| Formula | System | Method | Remark | Solution energy (taking up bixbyite Gd2O3 and giving off monoclinic HfO2) [eV per Gd] | Change on doping in the vacuum-level step (face near the dopants minus far face) [eV] |
|---|---|---|---|---|---|
| unsupported 6-cation-layer HfO$_{2}$ (001) slab cleaved from the antipolar Pbca phase | indexing cell: 10.0 × 5.2 × 5.0 Å, surfaces: bare, defects per 52 Å² cell: 2 Gd_Hf and 1 V_O, dopant position: second cation layer | r²SCAN on r²SCAN+rVV10 geometries | not checked against measurements; includes a move of the O vacancy to the surface | 0.035 | 0.02 |